{"compound": "CF3(ads) → CF2(ads) + F(ads) on the W(110) surface", "method": "rev-vdW-DF2", "remark": "further bonds break past the saddle", "F–C distance in the transition state, breaking bond [angstrom]": 1.59, "rigid-slab imaginary frequency at the first-order saddle point, given as a positive number [cm-1]": 27, "q_ads(TS), net Bader charge [e]": -0.70, "ΔE_ZPE‡ for the forward reaction [eV]": -0.01}